| Formula | Symmetry | System | Theory | Net moment [μB per atom] |
|---|---|---|---|---|
| Na2NiCoAs2 | P-4m2 | -1.5% (110) biaxial strain | GGA-PBE | 0.28 |
| Ag2ZnCrF7 | Imma | - | r2SCAN meta-GGA | 0.27 |
| AgCrSSe | R3m | - | PBEsol+U | 0.75 |
| TaVSn2S6TeSe | P3m1 | +0.8% (0001) biaxial strain | vdW-DF-cx | 0.10 |